Simulation summary

rhombohedral TlAgMnSnI6 (R3)
functional: HSE
theoretical band gap: 2.48 eV